{"formula": "Zn8Hf9N18", "sg": "P3m1", "xc": "r2SCAN", "formation energy [eV/atom]": -1.1}
{"formula": "MnP-type molybdenum monoarsenide", "xc": "r2SCAN", "volume per atom [Å³ per atom]": 16}
{"formula": "Fe2Ni3Al", "sg": "P4/mmm", "xc": "r2SCAN", "formation energy [eV/atom]": -0.2}
{"formula": "La5Ni2Si3", "sg": "P63/m", "xc": "r2SCAN", "volume per atom [Å³ per atom]": 25}
{"formula": "Pt3Ga2GeSi3", "sg": "Pmmn", "xc": "r2SCAN", "compression modulus [GPa]": 150}
{"formula": "LaFe4Sb12", "sg": "Im-3", "xc": "r2SCAN", "volume per atom [Å³ per atom]": 23}
{"formula": "(0 0 1) RhIrSb surface", "sg": "Pnma", "xc": "r2SCAN", "E_vac − E_F [eV]": 4.5}
{"formula": "NiAlIO6", "sg": "P4_2nm", "case": "neutral vacancy on the aluminum sublattice (V_Al)", "xc": "r2SCAN", "change in net spin moment caused by a single vacancy [μB]": 1.95}
{"formula": "Hf2Co3Be", "sg": "R-3m", "xc": "r2SCAN", "ρ [g/cm³]": 11.34, "E_compound − E_competing phases [meV atom⁻¹]": 126, "atomisation energy per atom [eV/atom]": 5.38, "DOS(E_F) [per eV per atom]": 0.69}
{"formula": "K5As4", "sg": "P-1", "xc": "r²SCAN+rVV10", "shear modulus G [GPa]": 6, "Young modulus [GPa]": 15}
{"formula": "Zr3GeO8", "sg": "I-42m", "xc": "PBEsol, with faces that a learned potential relaxed and DFT didn't", "formation energy of a 5 nm nanoparticle from MLIP-relaxed slabs (no DFT relaxation) [eV/atom]": -2.932}
{"formula": "RbLa4Sb2AsTe2", "sg": "R3m", "xc": "HSE06", "theoretical VBM–CBM gap [eV]": 0.4}
{"formula": "PdGe11O24", "sg": "C2/c", "xc": "r²SCANh", "theoretical VBM–CBM gap [eV]": 3.3}
{"formula": "Ga2SbO5", "sg": "Cmcm", "xc": "r²SCAN+rVV10", "ρ [g/cm³]": 5.78, "E_compound − E_competing phases [meV atom⁻¹]": 208, "atomisation energy per atom [eV/atom]": 4.62, "DOS(E_F) [per eV per atom]": 0.07}
{"formula": "SrRuGe3", "sg": "I4mm", "xc": "r2SCAN", "magnetization M [μB/atom]": 0.0}
{"formula": "K8Na3GaAl4F24", "sg": "Pm-3m", "xc": "r2SCAN", "compression modulus [GPa]": 52}